Relaxed structures from a DFT study of HCOOH adsorbed on Ir(211) precovered with 9.1 CO per nm²

They can include metastable forms and reference structures, such as a clean host or a free molecule. Learned potentials proposed many of the starting structures, and made any amorphous part.

A slab (C11H2Ir72O12), relaxed in rev-vdW-DF2 with the first 36 atoms held:
97
Lattice="10.5678 0 0 -2.1136 10.3543 0 0 0 27.5" pbc="T T F"
Ir 9.511 0.863 6
Ir 7.397 2.589 6
Ir 5.284 4.314 6
Ir 3.17 6.04 6
Ir 1.057 7.766 6
Ir -1.057 9.492 6
Ir 3.523 0 6.788
Ir 1.409 1.726 6.788
Ir -0.705 3.451 6.788
Ir 7.75 5.177 6.788
Ir 5.636 6.903 6.788
Ir 3.523 8.629 6.788
Ir 5.988 0.863 7.575
Ir 3.875 2.589 7.575
Ir 1.761 4.314 7.575
Ir -0.352 6.04 7.575
Ir 8.102 7.766 7.575
Ir 5.988 9.492 7.575
Ir 0 0 8.363
Ir 8.454 1.726 8.363
Ir 6.341 3.451 8.363
Ir 4.227 5.177 8.363
Ir 2.114 6.903 8.363
Ir 0 8.629 8.363
Ir 2.466 0.863 9.151
Ir 0.352 2.589 9.151
Ir 8.806 4.314 9.151
Ir 6.693 6.04 9.151
Ir 4.579 7.766 9.151
Ir 2.466 9.492 9.151
Ir 7.045 0 9.938
Ir 4.932 1.726 9.938
Ir 2.818 3.451 9.938
Ir 0.705 5.177 9.938
Ir -1.409 6.903 9.938
Ir 7.045 8.629 9.938
Ir 9.495 0.843 10.708
Ir 7.388 2.583 10.705
Ir 5.284 4.307 10.704
Ir 3.159 6.026 10.707
Ir 1.05 7.764 10.705
Ir -1.06 9.481 10.706
Ir 1.403 1.717 11.471
Ir 9.856 3.446 11.473
Ir 7.744 5.159 11.507
Ir 5.624 6.895 11.512
Ir 3.517 8.611 11.51
Ir 1.393 10.347 11.512
Ir 5.979 0.855 12.297
Ir 3.878 2.576 12.294
Ir 1.767 4.316 12.291
Ir -0.362 6.04 12.296
Ir 8.103 7.751 12.297
Ir 5.98 9.481 12.311
Ir 4.223 5.178 13.044
Ir -0.014 8.623 13.042
Ir 10.557 0.011 13.069
Ir 8.468 1.723 13.056
Ir 6.336 3.436 13.056
Ir 2.116 6.895 13.057
Ir 0.341 2.577 13.753
Ir 4.566 7.758 13.855
Ir 2.384 0.842 13.985
Ir 8.796 4.234 13.975
Ir 6.654 5.987 13.967
Ir 2.427 9.439 13.965
Ir 7.09 0.057 14.595
Ir 4.935 1.732 14.606
Ir 2.848 3.498 14.589
Ir 0.719 5.174 14.591
Ir -1.361 6.949 14.599
Ir 7.048 8.626 14.599
C 1.764 0.597 15.714
C 8.685 3.707 15.745
C 6.354 5.484 15.715
C 1.974 9.027 15.698
O 4.079 7.013 15.917
C 3.225 3.879 16.349
C 7.491 0.47 16.361
C 0.783 5.221 16.449
C -1.068 7.323 16.398
C 4.946 1.677 16.466
C 7.032 8.565 16.454
O 1.37 0.47 16.793
O 6.214 5.179 16.823
O 1.697 8.812 16.803
O 8.663 3.414 16.862
C 4.134 7.544 17.037
H 4.348 8.608 17.202
O 7.773 0.754 17.448
O 3.49 4.189 17.444
O -0.859 7.598 17.502
O 4.924 1.608 17.621
O 0.828 5.245 17.606
O 6.973 8.488 17.61
H 3.772 5.923 17.961
O 3.938 6.886 18.147

A slab (C11H2Ir72O12), relaxed in rev-vdW-DF2 with the first 36 atoms held:
97
Lattice="10.5678 0 0 -2.1136 10.3543 0 0 0 27.5" pbc="T T F"
Ir 9.511 0.863 6
Ir 7.397 2.589 6
Ir 5.284 4.314 6
Ir 3.17 6.04 6
Ir 1.057 7.766 6
Ir -1.057 9.492 6
Ir 3.523 0 6.788
Ir 1.409 1.726 6.788
Ir -0.705 3.451 6.788
Ir 7.75 5.177 6.788
Ir 5.636 6.903 6.788
Ir 3.523 8.629 6.788
Ir 5.988 0.863 7.575
Ir 3.875 2.589 7.575
Ir 1.761 4.314 7.575
Ir -0.352 6.04 7.575
Ir 8.102 7.766 7.575
Ir 5.988 9.492 7.575
Ir 0 0 8.363
Ir 8.454 1.726 8.363
Ir 6.341 3.451 8.363
Ir 4.227 5.177 8.363
Ir 2.114 6.903 8.363
Ir 0 8.629 8.363
Ir 2.466 0.863 9.151
Ir 0.352 2.589 9.151
Ir 8.806 4.314 9.151
Ir 6.693 6.04 9.151
Ir 4.579 7.766 9.151
Ir 2.466 9.492 9.151
Ir 7.045 0 9.938
Ir 4.932 1.726 9.938
Ir 2.818 3.451 9.938
Ir 0.705 5.177 9.938
Ir -1.409 6.903 9.938
Ir 7.045 8.629 9.938
Ir 9.501 0.853 10.7
Ir 7.388 2.58 10.707
Ir 5.277 4.301 10.711
Ir 3.163 6.029 10.708
Ir 1.052 7.76 10.704
Ir -1.062 9.479 10.705
Ir 1.408 1.713 11.481
Ir 9.849 3.451 11.47
Ir 7.744 5.159 11.509
Ir 5.629 6.891 11.505
Ir 3.512 8.614 11.502
Ir 1.401 10.34 11.511
Ir 5.99 0.847 12.298
Ir 3.879 2.578 12.307
Ir 1.762 4.323 12.292
Ir -0.364 6.041 12.294
Ir 8.095 7.756 12.299
Ir 5.98 9.481 12.3
Ir 4.226 5.17 13.037
Ir 2.101 6.901 13.048
Ir -0.018 8.637 13.048
Ir 10.561 0.008 13.081
Ir 8.473 1.711 13.061
Ir 6.343 3.431 13.05
Ir 0.346 2.574 13.749
Ir 2.42 0.874 13.843
Ir 8.798 4.232 13.976
Ir 6.672 5.974 13.966
Ir 4.535 7.718 13.962
Ir 2.407 9.456 13.974
Ir 7.092 0.06 14.599
Ir 4.933 1.738 14.601
Ir 2.816 3.465 14.586
Ir 0.726 5.183 14.594
Ir -1.346 6.965 14.606
Ir 7.041 8.62 14.605
C 8.736 3.679 15.739
C 6.36 5.362 15.686
C 4.108 7.172 15.679
C 2.047 9.122 15.756
O 1.872 0.296 15.894
C -1.051 7.501 16.342
C 7.515 0.412 16.376
C 3.019 3.672 16.423
C 0.761 5.355 16.448
C 5.015 1.709 16.461
H 0.659 1.847 16.517
C 6.916 8.445 16.453
C 1.111 0.857 16.693
O 8.757 3.353 16.849
O 6.182 4.978 16.761
O 3.858 6.834 16.755
O 1.867 8.948 16.884
O -0.826 7.908 17.413
O 7.821 0.676 17.46
O 5.044 1.668 17.616
O 3.151 3.822 17.563
O 0.78 5.451 17.601
O 6.799 8.273 17.592
O 0.765 0.32 17.834
H -0.976 9.757 17.904

A slab (C11H2Ir72O12), relaxed in rev-vdW-DF2 with the first 36 atoms held:
97
Lattice="10.5678 0 0 -2.1136 10.3543 0 0 0 27.5" pbc="T T F"
Ir 9.511 0.863 6
Ir 7.397 2.589 6
Ir 5.284 4.314 6
Ir 3.17 6.04 6
Ir 1.057 7.766 6
Ir -1.057 9.492 6
Ir 3.523 0 6.788
Ir 1.409 1.726 6.788
Ir -0.705 3.451 6.788
Ir 7.75 5.177 6.788
Ir 5.636 6.903 6.788
Ir 3.523 8.629 6.788
Ir 5.988 0.863 7.575
Ir 3.875 2.589 7.575
Ir 1.761 4.314 7.575
Ir -0.352 6.04 7.575
Ir 8.102 7.766 7.575
Ir 5.988 9.492 7.575
Ir 0 0 8.363
Ir 8.454 1.726 8.363
Ir 6.341 3.451 8.363
Ir 4.227 5.177 8.363
Ir 2.114 6.903 8.363
Ir 0 8.629 8.363
Ir 2.466 0.863 9.151
Ir 0.352 2.589 9.151
Ir 8.806 4.314 9.151
Ir 6.693 6.04 9.151
Ir 4.579 7.766 9.151
Ir 2.466 9.492 9.151
Ir 7.045 0 9.938
Ir 4.932 1.726 9.938
Ir 2.818 3.451 9.938
Ir 0.705 5.177 9.938
Ir -1.409 6.903 9.938
Ir 7.045 8.629 9.938
Ir 9.509 0.857 10.705
Ir 7.388 2.579 10.707
Ir 5.28 4.312 10.709
Ir 3.164 6.031 10.707
Ir 1.047 7.753 10.704
Ir -1.063 9.486 10.71
Ir 1.404 1.712 11.511
Ir 9.852 3.435 11.504
Ir 7.742 5.167 11.502
Ir 5.618 6.895 11.512
Ir 3.516 8.614 11.482
Ir 1.405 10.349 11.474
Ir 5.986 0.87 12.291
Ir 3.863 2.587 12.294
Ir 1.743 4.311 12.302
Ir -0.36 6.026 12.307
Ir 8.088 7.763 12.289
Ir 5.992 9.485 12.293
Ir 8.452 1.715 13.042
Ir 6.331 3.444 13.047
Ir 4.208 5.175 13.045
Ir -2.112 10.341 13.043
Ir 2.095 6.913 13.095
Ir 0.011 8.611 13.075
Ir 2.458 9.476 13.756
Ir 6.636 6.003 13.95
Ir 2.453 0.78 13.98
Ir 0.335 2.532 13.969
Ir 8.775 4.259 13.972
Ir 4.514 7.748 13.978
Ir 7.058 0.041 14.589
Ir 4.94 1.722 14.596
Ir 2.869 3.514 14.598
Ir 0.72 5.202 14.552
Ir 9.153 6.898 14.598
Ir 7.094 8.703 14.599
C 2.321 0.097 15.695
C 8.362 3.703 15.687
C 6.201 5.574 15.698
C 0.144 2.073 15.752
C 4.176 7.62 15.791
H 1.252 7.089 16.113
C 7.214 0.272 16.431
C 3.08 4.008 16.365
C 8.981 6.8 16.437
C 7.446 9.082 16.385
C 4.88 1.835 16.455
O 0.536 4.953 16.677
O 8.112 3.368 16.764
O 5.951 5.325 16.797
O 0.165 10.015 16.765
O 0.057 1.804 16.872
O 4.021 7.586 16.937
O 1.299 7.031 17.118
O 3.244 4.373 17.455
C 0.892 5.845 17.47
O 7.708 9.351 17.479
O 7.322 0.424 17.572
O 4.832 1.885 17.609
O 8.84 6.669 17.582
H 0.865 5.672 18.552

A slab (C11H2Ir72O12), relaxed in rev-vdW-DF2 with the first 36 atoms held:
97
Lattice="10.5678 0 0 -2.1136 10.3543 0 0 0 27.5" pbc="T T F"
Ir 9.511 0.863 6
Ir 7.397 2.589 6
Ir 5.284 4.314 6
Ir 3.17 6.04 6
Ir 1.057 7.766 6
Ir -1.057 9.492 6
Ir 3.523 0 6.788
Ir 1.409 1.726 6.788
Ir -0.705 3.451 6.788
Ir 7.75 5.177 6.788
Ir 5.636 6.903 6.788
Ir 3.523 8.629 6.788
Ir 5.988 0.863 7.575
Ir 3.875 2.589 7.575
Ir 1.761 4.314 7.575
Ir -0.352 6.04 7.575
Ir 8.102 7.766 7.575
Ir 5.988 9.492 7.575
Ir 0 0 8.363
Ir 8.454 1.726 8.363
Ir 6.341 3.451 8.363
Ir 4.227 5.177 8.363
Ir 2.114 6.903 8.363
Ir 0 8.629 8.363
Ir 2.466 0.863 9.151
Ir 0.352 2.589 9.151
Ir 8.806 4.314 9.151
Ir 6.693 6.04 9.151
Ir 4.579 7.766 9.151
Ir 2.466 9.492 9.151
Ir 7.045 0 9.938
Ir 4.932 1.726 9.938
Ir 2.818 3.451 9.938
Ir 0.705 5.177 9.938
Ir -1.409 6.903 9.938
Ir 7.045 8.629 9.938
Ir 9.498 0.848 10.708
Ir 7.388 2.586 10.71
Ir 5.282 4.303 10.709
Ir 3.155 6.021 10.706
Ir 1.047 7.761 10.709
Ir -1.058 9.482 10.708
Ir 1.403 1.717 11.488
Ir 9.857 3.443 11.485
Ir 7.735 5.166 11.518
Ir 5.629 6.894 11.474
Ir 3.517 8.623 11.474
Ir 1.399 10.339 11.511
Ir 5.977 0.859 12.3
Ir 3.878 2.573 12.299
Ir 1.765 4.318 12.297
Ir -0.365 6.037 12.298
Ir 8.1 7.754 12.294
Ir 5.994 9.498 12.29
Ir 6.332 3.439 13.05
Ir 10.563 0.016 13.064
Ir 8.465 1.718 13.081
Ir 4.217 5.189 13.073
Ir 2.125 6.895 13.063
Ir -0.011 8.615 13.057
Ir 0.344 2.575 13.778
Ir 4.568 7.751 13.756
Ir 2.404 0.824 13.98
Ir 8.782 4.245 13.978
Ir 6.618 6.013 13.982
Ir 2.436 9.408 13.982
Ir 4.97 1.766 14.601
Ir 2.815 3.454 14.59
Ir 0.723 5.188 14.587
Ir 9.157 6.907 14.604
Ir 7.082 8.683 14.586
Ir 4.918 10.318 14.603
C 2.089 0.384 15.749
C 8.415 3.795 15.734
C 6.033 5.745 15.72
C 2.194 8.757 15.697
C 7.427 9.182 16.342
C 5.339 2.086 16.397
C 2.92 3.493 16.45
C 0.883 5.409 16.42
C 9.096 6.939 16.464
C 4.842 10.156 16.458
O 8.151 3.584 16.837
O 5.664 5.597 16.805
O 2.074 8.351 16.771
O 1.967 0.087 16.857
O 0.148 2.377 17.077
O 7.667 9.532 17.419
O 5.595 2.328 17.498
O 2.991 3.524 17.603
O 0.997 5.557 17.566
O 9.031 6.928 17.619
O 4.762 10.016 17.602
C -0.028 2.189 18.266
H 10.194 1.237 18.703
H 0.487 3.931 18.81
O 0.169 3.098 19.226

A slab (C11H2Ir72O12), relaxed in rev-vdW-DF2 with the first 36 atoms held:
97
Lattice="10.5678 0 0 -2.1136 10.3543 0 0 0 27.5" pbc="T T F"
Ir 9.511 0.863 6
Ir 7.397 2.589 6
Ir 5.284 4.314 6
Ir 3.17 6.04 6
Ir 1.057 7.766 6
Ir -1.057 9.492 6
Ir 3.523 0 6.788
Ir 1.409 1.726 6.788
Ir -0.705 3.451 6.788
Ir 7.75 5.177 6.788
Ir 5.636 6.903 6.788
Ir 3.523 8.629 6.788
Ir 5.988 0.863 7.575
Ir 3.875 2.589 7.575
Ir 1.761 4.314 7.575
Ir -0.352 6.04 7.575
Ir 8.102 7.766 7.575
Ir 5.988 9.492 7.575
Ir 0 0 8.363
Ir 8.454 1.726 8.363
Ir 6.341 3.451 8.363
Ir 4.227 5.177 8.363
Ir 2.114 6.903 8.363
Ir 0 8.629 8.363
Ir 2.466 0.863 9.151
Ir 0.352 2.589 9.151
Ir 8.806 4.314 9.151
Ir 6.693 6.04 9.151
Ir 4.579 7.766 9.151
Ir 2.466 9.492 9.151
Ir 7.045 0 9.938
Ir 4.932 1.726 9.938
Ir 2.818 3.451 9.938
Ir 0.705 5.177 9.938
Ir -1.409 6.903 9.938
Ir 7.045 8.629 9.938
Ir 9.504 0.85 10.697
Ir 7.384 2.582 10.7
Ir 5.279 4.309 10.705
Ir 3.16 6.03 10.71
Ir 1.045 7.755 10.713
Ir -1.063 9.48 10.705
Ir 1.41 1.71 11.471
Ir 9.851 3.449 11.479
Ir 7.738 5.166 11.514
Ir 5.625 6.891 11.506
Ir 3.512 8.62 11.504
Ir 1.39 10.346 11.51
Ir 5.976 0.856 12.298
Ir 3.875 2.58 12.294
Ir 1.771 4.323 12.29
Ir -0.367 6.044 12.309
Ir 8.084 7.765 12.3
Ir 5.98 9.485 12.3
Ir 4.229 5.168 13.046
Ir 2.106 6.899 13.045
Ir -0.02 8.627 13.048
Ir 10.552 0.019 13.061
Ir 8.457 1.721 13.065
Ir 6.352 3.435 13.054
Ir 0.344 2.58 13.743
Ir 8.814 4.264 13.846
Ir 2.391 0.845 13.98
Ir 6.673 5.976 13.975
Ir 4.547 7.711 13.961
Ir 2.403 9.458 13.964
Ir 4.973 1.794 14.597
Ir 2.839 3.498 14.588
Ir 0.684 5.14 14.597
Ir -1.385 6.925 14.599
Ir 7.108 8.7 14.611
Ir 4.916 10.351 14.604
C 4.102 7.195 15.683
C 1.864 9.021 15.682
C 1.911 0.737 15.761
H 9.505 1.854 15.839
C 6.448 5.554 15.766
O 8.481 3.629 15.959
C 7.349 9.328 16.328
C 5.35 2.165 16.38
C 8.933 2.585 16.444
C 3.043 3.779 16.419
C -1.316 7.194 16.442
C 4.728 10.182 16.446
C 0.547 5.066 16.451
O 3.824 6.895 16.763
O 1.524 8.769 16.756
O 1.623 0.728 16.882
O 6.322 5.334 16.891
O 7.542 9.82 17.37
O 5.633 2.434 17.469
O 3.182 3.972 17.55
O 0.438 4.967 17.599
O -1.256 7.376 17.582
O 4.579 10.017 17.583
O 8.76 2.319 17.717
H 9.149 1.438 17.925
